crystal & symmetry & method & result \\
\hline
Na3Bi2NpS6 & C2/m & r²SCAN & electron density of states mass 1.8 m_e; effective density of conduction states at 300 K 5.9e+19 per cm³; distance to the next conduction band of its spin 0.25 eV; hole density of states mass 14 m_e; effective density of valence states at 300 K 1.4e+21 per cm³; distance to the next valence band of its spin 0.11 eV \\
AgNbBr₆ & R3̄ & r2SCAN+rVV10 & electron density of states mass 3.3 m_e; effective density of conduction states at 300 K 1.5e+20 per cm³; distance to the next conduction band 0.15 eV; hole mass 2.0 m_e; hole density of states mass 5.3 m_e; effective density of valence states at 300 K 3e+20 per cm³ \\
Tl₄YNp₃Se₈ & R3̄m & r2SCAN+rVV10 & electron density of states mass 1.1 m_e; effective density of conduction states at 300 K 2.8e+19 per cm³; distance to the next conduction band of its spin 0.01 eV; distance to the conduction bottom of the other spin 0.35 eV; hole mass 0.98 m_e; hole density of states mass 1.4 m_e \\
chalcopyrite InGaAs₂ & - & r2SCAN+rVV10 & electron density of states mass 0.035 m_e; effective density of conduction states at 300 K 1.6e+17 per cm³; distance to the next conduction band 1.09 eV; hole mass 0.40 m_e; hole density of states mass 1.0 m_e; effective density of valence states at 300 K 2.6e+19 per cm³ \\
BiMn₂InO₆ & R3 & r2SCAN+U & electron density of states mass 1.8 m_e; effective density of conduction states at 300 K 6e+19 per cm³; distance to the next conduction band of its spin 1.04 eV; distance to the conduction bottom of the other spin 1.33 eV; hole mass 0.79 m_e; hole density of states mass 1.8 m_e \\
Na₃WO₄F & Pnma & r²SCAN & electron density of states mass 0.64 m_e; effective density of conduction states at 300 K 1.3e+19 per cm³; distance to the next conduction band 0.53 eV; hole mass 5.3 m_e; hole density of states mass 9.0 m_e; effective density of valence states at 300 K 6.7e+20 per cm³ \\
Na2USb2S6 & C2/m & r2SCAN+rVV10 & electron density of states mass 13 m_e; effective density of conduction states at 300 K 1.2e+21 per cm³; distance to the next conduction band of its spin 0.27 eV; hole mass 2.8 m_e; hole density of states mass 4.8 m_e; effective density of valence states at 300 K 2.6e+20 per cm³ \\
Li4RuIrO6 & C2 & r²SCAN & electron density of states mass 7.6 m_e; effective density of conduction states at 300 K 5.3e+20 per cm³; distance to the next conduction band of its spin 0.20 eV; hole mass 3.7 m_e; hole density of states mass 8.2 m_e; effective density of valence states at 300 K 5.9e+20 per cm³ \\
RbAsBrF₃ & P1̄ & r²SCAN & electron density of states mass 2.9 m_e; effective density of conduction states at 300 K 1.2e+20 per cm³; distance to the next conduction band 0.12 eV; hole mass 8.0 m_e; hole density of states mass 11 m_e; effective density of valence states at 300 K 9.2e+20 per cm³ \\
PtP₂Br₈ & C2/m & r2SCAN+rVV10 & electron density of states mass 0.73 m_e; effective density of conduction states at 300 K 1.6e+19 per cm³; distance to the next conduction band 1.13 eV; hole mass 6.4 m_e; hole density of states mass 7.8 m_e; effective density of valence states at 300 K 5.5e+20 per cm³ \\
Cu10Mn2Sb4S13 & I-42m & r²SCAN & electron density of states mass 0.95 m_e; effective density of conduction states at 300 K 2.3e+19 per cm³; distance to the next conduction band of its spin 0.18 eV; hole mass 2.0 m_e; hole density of states mass 2.6 m_e; effective density of valence states at 300 K 1.1e+20 per cm³ \\
Cs₃Y₃NpSe₈ & R3̄m & r2SCAN+rVV10 & electron density of states mass 5.6 m_e; effective density of conduction states at 300 K 3.4e+20 per cm³; distance to the next conduction band of its spin 0.02 eV; distance to the conduction bottom of the other spin 0.81 eV; hole mass 1.8 m_e; hole density of states mass 1.2 m_e \\
CsKUF₆ & P312 & r2SCAN+U & electron density of states mass 38 m_e; effective density of conduction states at 300 K 5.8e+21 per cm³; distance to the next conduction band of its spin 0.00 eV; distance to the conduction bottom of the other spin 0.57 eV; hole density of states mass 28 m_e; effective density of valence states at 300 K 3.7e+21 per cm³ \\
Rb₂Ge₃Br₈ & C2/m & r2SCAN+rVV10 & electron density of states mass 0.72 m_e; effective density of conduction states at 300 K 1.5e+19 per cm³; distance to the next conduction band 0.75 eV; hole mass 4.8 m_e; hole density of states mass 9.1 m_e; effective density of valence states at 300 K 6.9e+20 per cm³ \\
NaMg₂VF₈ & Cmmm & r2SCAN+U & electron density of states mass 20 m_e; effective density of conduction states at 300 K 2.3e+21 per cm³; distance to the next conduction band of its spin 1.90 eV; distance to the conduction bottom of the other spin 1.25 eV; hole mass 37 m_e; hole density of states mass 15 m_e \\
PaRuV₂O₈ & Cmmm & r2SCAN+U & electron density of states mass 9.8 m_e; effective density of conduction states at 300 K 7.8e+20 per cm³; distance to the next conduction band of its spin 0.09 eV; hole mass 2.0 m_e; hole density of states mass 3.6 m_e; effective density of valence states at 300 K 1.7e+20 per cm³ \\